Calculated properties

rhombohedral ScAg₂NaCl₆ (#148), -1% uniaxial strain along [1-100] by r2SCAN -> lowest optical phonon at the zone centre (negative if imaginary) 33.61 cm⁻¹, mean electronic relative permittivity 3.450, long-wavelength refractive index (mean over directions) 1.857
tetragonal CuAu₂SbSe₄ (#121), at 0.5 GPa by MACE-MPA-0 (machine-learned potential) -> lowest optical phonon at the zone centre (negative if imaginary) 14.67 cm⁻¹
tetragonal AlNbTa (#107) by PBEsol -> lowest optical phonon at the zone centre (negative if imaginary) 164.6 cm⁻¹, resistivity from phonons at 300 K (in the basal plane) 60.69 μΩ cm, resistivity from phonons at 300 K (along c) 39.28 μΩ cm, electron-phonon coupling constant λ 0.714, electrons' mean free path at 300 K 2.119 nm
monoclinic LaAcNa₂Se₄ (#10) by SevenNet-0 (machine-learned potential) -> lowest optical phonon at the zone centre (negative if imaginary) 43.79 cm⁻¹
cubic GaMn₂Ge (#225) by PBEsol -> lowest optical phonon at the zone centre (negative if imaginary) 173.6 cm⁻¹
cubic H (#205), at 1 GPa by PBEsol+D3 -> lowest optical phonon at the zone centre (negative if imaginary) 176.8 cm⁻¹
tetragonal Cu₂PdFe (#99), -2% uniaxial strain along [100] by MACE-MPA-0 (machine-learned potential) -> lowest optical phonon at the zone centre (negative if imaginary) 105.2 cm⁻¹
orthorhombic CrNb₅ (#65) by PET-OMat-S (machine-learned potential) -> lowest optical phonon at the zone centre (negative if imaginary) 117.2 cm⁻¹
orthorhombic Zn₂PdBaGe (#44), at 2 GPa by r2SCAN -> lowest optical phonon at the zone centre (negative if imaginary) -34.74 cm⁻¹
NbWTiC3 (P3m1) by r2SCAN -> lowest optical phonon at the zone centre (negative if imaginary) 85.93 cm⁻¹
LaAlPAs (R3m) by PBEsol -> lowest optical phonon at the zone centre (negative if imaginary) -36.76 cm⁻¹
Ag2Ga2STe3 (C2), at 4.5 GPa by PET-MAD-S 1.6 (machine-learned potential) -> lowest optical phonon at the zone centre (negative if imaginary) 27.31 cm⁻¹
RbMgCuSe2 (Cmme) by r2SCAN -> lowest optical phonon at the zone centre (negative if imaginary) -43.41 cm⁻¹, mean electronic relative permittivity 4.409, long-wavelength refractive index (mean over directions) 2.100
hexagonal BeCsAs (#187) by PBEsol -> lowest optical phonon at the zone centre (negative if imaginary) 70.17 cm⁻¹
In4BP5 (I-4m2) by PBEsol -> lowest optical phonon at the zone centre (negative if imaginary) 47.75 cm⁻¹, mean lattice thermal conductivity at 300 K 4.566 W/(m K), lattice thermal conductivity across the c axis at 300 K 4.983 W/(m K), mean lattice thermal conductivity at 300 K with a single isotope of each element 4.573 W/(m K)
monoclinic Pd₂B (#12), on the lattice of Ni2B by SevenNet-0 (machine-learned potential) -> lowest optical phonon at the zone centre (negative if imaginary) 131.4 cm⁻¹